Task: estimate the DFT (LDA) result for rutile TiO2 with 2 Dy_Ti and 1 V_O per 16-f.u. cell (lowest in energy of the arrangements tried, cell shape and volume relaxed, space group P1) (remark: not checked against measurements; the rutile cell is partly reconstructed; the rutile cell can't hold a distortion that may lower it; 4f levels left out).
Answer: calculated E_g 2.12 eV

Task: estimate the rev-vdW-DF2 result for the reaction Ti(CH3CH(CH3)O)2(NH2)* → Ti(CH3CH(CH3)O)2* + NH2* on N/Ti-terminated TiN(100) (remark: this method missed its lab check).
Answer: E_a from the adsorbed reactant 1.30 eV

Task: estimate the PBE0-D3(BJ)/SMD//B3LYP-D4 result for the aqueous oxidation of the Si-Si bond of Si(OH)2-Si on an edge of a ten-atom cage cut from silicon and capped with H, as on a (100) face (a cluster model of silicon) by H2O2 (3 further explicit waters, etchant at 1 mol/L, multistep oxidation) (remark: this method missed its lab check).
Answer: Gibbs free energy barrier at 25 °C (largest rise from the reactants or any preceding minimum) 69.4 kJ mol⁻¹ and log10 of the Eyring rate constant per bond (s⁻¹) at 25 °C and 1 M etchant 0.6

Q: What does harmonic transition-state theory on optB88-vdW//rev-vdW-DF2 give for the reaction Ru(acac)3* → Ru(acac)2* + acac* on Ru(0001) precovered with 5.0 H per nm² (1.59 nm² cell, acac: acetylacetonate) (remark: the same calculation in rev-vdW-DF2 missed its lab check on clean surfaces' barriers; the search may have missed a lower arrangement of the layer; any barrier to entering the layer is left out; DFT didn't follow the whole path; may be too fast, as any rise to the separated fragments isn't counted)?
A: The log10 of the unblocked reaction probability per gas-surface encounter at 300 °C (no blocking by the layer) is 0.0.

Q: What does ωB97M-V//ωB97X-D3(BJ) give for the gas-phase dissociative electron attachment e⁻ + HfCp2(OH)2 → HfCp(OH)2 + Cp⁻ (remark: not checked against measurements)?
A: The 0 K thermochemical threshold energy is 1.95 eV.

Q: What does DD-PBE0 give for O interstitial in amorphous In-Zn-O (In:Zn = 2:1) (at a site where it rests at charge 0 as a peroxide ion, with O bonded to Zn at 1.96 Å, In at 2.20 Å, In at 2.56 Å, and O bonded to Zn at 2.03 Å, In at 2.23 Å, Fermi level at the conduction band minimum, against ½O2) (remark: a learned potential made the glass; not checked against measurements, and a related check on crystals missed; a single hole may be bound too weakly; one site in one model)?
A: The formation energy at charge -1 is 0.09 eV.

Task: estimate the optB88-vdW//rev-vdW-DF2 result for Al(CH3) on Al/Sc-terminated Al3Sc(111) with 9.5 preadsorbed C atoms/nm² (supercell area of 1.16 nm²) (remark: the same calculation in rev-vdW-DF2 missed its lab check on clean surfaces; the surface itself rearranges; the layer rearranges into a higher form than its reference, and a lower one may exist; the layer has a lower arrangement that the search missed; may include a further rebuilding of the surface).
Answer: formation energy, ΔE_form, using solid Al, CH4 gas and H2 gas as references -0.93 eV and change in E_ads with respect to the pristine surface (positive = less strongly bound) -0.89 eV

Q: What does ωB97M-V//ωB97X-D3(BJ) give for the ligand redistribution MoOCl3(g) + AlH3(g) → MoH(O)Cl2(g) + AlH2Cl(g) (remark: not checked against measurements)?
A: The ΔH_r(T = 298 K) is -82.2 kJ mol⁻¹, the molar Gibbs energy change on reaction at 100 °C and a pressure of 1 bar is -87.2 kJ mol⁻¹, the molar Gibbs energy change on reaction at 200 °C and a pressure of 1 bar is -89.0 kJ mol⁻¹, the molar Gibbs energy change on reaction at 300 °C and a pressure of 1 bar is -90.9 kJ mol⁻¹ and the molar Gibbs energy change on reaction at 400 °C and a pressure of 1 bar is -92.8 kJ mol⁻¹.

Task: estimate the DFT-r2SCAN result for an In atom (with a share of the trapped electrons; neighbours O at 2.14, 2.23, 2.23 and 2.54 Å; nearest metal Ga at 2.80 Å; 1.75 Å from the defect) at an O vacancy holding one H (charge -1; as H on metal; the missing O was bonded to 2 In and 1 Ga; nearest metals Ga at 1.5 Å, In at 1.7 Å, In at 2.3 Å, Ga at 3.8 Å and In at 3.9 Å) in amorphous In-Ga-Zn oxide (In:Ga:Zn = 2:1:1) (remark: not checked against measurements; a learned potential made the glass; metals trap two of the electrons, and in HSE06 such forms are almost never as stable as charge +1; without the cell's charged background, about 0.2 eV higher per unit of positive charge; with the core hole its sign may differ).
Answer: initial-state chemical shift of the In 1s binding energy from its mean in the defect-free film 0.30 eV and initial-state indium 1s core-electron binding energy minus that of the same atom without the defect 0.29 eV

Task: estimate the HSE06 on r2SCAN geometries result for the mixed threading dislocation in InN (indium nitride) in P63mc (1/3⟨11-23⟩ dislocation on (1-100), line parallel to [0001], energetically preferred core among those found, dipole separation 19 Å) (remark: not checked against measurements; the cell has little or no gap, so it may not be converged; the lowest core is split in two, so its energy depends on the cell).
Answer: E_core + E_el per unit length, mean of two different cores 2.619 eV/Å

Task: estimate the r2SCAN molecular dynamics result for the recoil ejection of SiCl3 from the surface of (100) silicon substrate, originally bare with buckled dimers in a p(2×2) pattern, that has taken up 8.5 × 10¹⁴ Cl atoms cm⁻² (individual trajectory after a 3.378 eV surface-normal kick toward the vacuum on SiCl3 as a whole, linked to the slab by 1 Si–Si bond, its Si located 1.35 Å below the uppermost atom, 1.18 nm² cell at 0 K) (remark: may be off, as the trajectory didn't conserve energy well).
Answer: outward normal displacement Δz of SiCl3 at 23.68 fs 0.5 angstrom, outward normal displacement Δz of SiCl3 at 51.5 fs 1.01 angstrom, outward normal displacement Δz of SiCl3 at 87.27 fs 1.51 angstrom, outward normal displacement Δz of SiCl3 at 158.82 fs 2.01 angstrom and outward normal displacement Δz of SiCl3 at 425.12 fs 2.51 angstrom

Task: estimate the DFT-r2SCAN result for S at the coincidence interface of Rh(111) with Ta-terminated WC-type TaN(0001) (substituting for Rh 1.3 Å from the interface plane, one solute atom per 1.00 nm², matched at 16:13 surface cells, rotated by 13.9°, TaN strained by 1.5% and 1.5%) (remark: not checked against measurements; an idealized interface, with no sites tried inside the TaN).
Answer: solute segregation energy, referenced to a substitutional site in bulk Rh (negative values favour segregation) -0.69 eV

Task: estimate the rev-vdW-DF2//r2SCAN+rVV10 result for the reaction O-H* + HfCp2Me2 → O-Hf(C5H5)Me2* + CpH (HfCp2Me2 = bis(cyclopentadienyl)dimethylhafnium) at a full inhibitor layer of aniline (bound by aniline + OH* → C6H6N* + H2O; 4.2 per nm²) on amorphous HfO2 with 6.7 OH/nm² (surface cell area 1.19 nm²) (remark: not checked against measurements; from a constrained structure, not a true saddle; one patch of a glass that a learned potential made).
Answer: E_TS relative to the separated reactants 5.52 eV, surface reaction barrier starting from the adsorbed state 6.09 eV and transition-state destabilization by the inhibitor (positive if raised), inhibited minus uninhibited surface at their respective best sites 5.29 eV

Q: What does DFT-r2SCAN give for an O atom (neighbours Ga at 1.87 Å (which has 4 O), In at 2.12 Å (4 O), In at 2.13 Å (5 O); 2.5 Å from the defect) at an O vacancy (charge +1; the missing O was bonded to 3 In and 1 Zn; nearest metals In at 1.8 Å, Zn at 1.9 Å, In at 2.5 Å, In at 2.6 Å and Ga at 3.5 Å) in amorphous InGaZnO4 (remark: not checked against measurements; a learned potential made the glass; this form is never the stable one in HSE06)?
A: The ¹⁷O a_iso is -50.2 MHz, the smallest-magnitude principal component of the oxygen-17 hyperfine interaction is -37.1 MHz, the principal value of A(¹⁷O) with the second-largest magnitude is -37.8 MHz and the ¹⁷O hyperfine tensor eigenvalue of greatest magnitude is -75.9 MHz.

Q: What does DFT-HSE06 give for a Fe(Si) center in sinoite (disilicon dinitride oxide) (charge -2, spin 2, about C1 symmetry, nucleus: N with 2 Si at 1.64 Å and 1 Fe at 1.98 Å, 1.98 Å from the atom with the most spin)?
A: The isotropic part of the nitrogen-14 hyperfine tensor is 2.30 MHz, the ¹⁴N anisotropic hyperfine constant b (A∥ = a + 2b) is 0.57 MHz, the ¹⁴N nuclear quadrupole coupling constant is 1.04 MHz, the quadrupole asymmetry parameter is 0.50, the ∫(ρ↑ − ρ↓) dV over the atom's Voronoi cell is 0.054 electrons and the s-projected spin magnetization within the atom's PAW sphere is 0.003 electrons.

Q: What does ωB97M-V/SMD//B3LYP-D4 give for the aqueous oxidation of the Ge-H bond of GeH(GeH3)2-H (a cluster model of germanium) by HO2⁻ (no further explicit waters, etchant at 1 mol/L, one-step oxidation) (remark: this method missed its lab check; B3LYP-D4 and ωB97M-V disagree, so the saddle may be misplaced; probably too high, as this functional overestimates saddles with a long O-O bond; with so few waters the separated reactants lie too high, so the etchant seems too reactive; ωB97M-V's barriers for Ge and SiGe are far above those from measured etch rates)?
A: The Gibbs free energy barrier at 25 °C (largest rise from the reactants or any preceding minimum) is 113.7 kJ mol⁻¹, the log10 of the Eyring rate constant per bond (s⁻¹) at 25 °C and 1 M etchant is -7.1 and the decimal logarithm of the second-order Eyring rate coefficient per bond in dm³ mol⁻¹ s⁻¹ at 25 °C and infinite dilution is -7.1.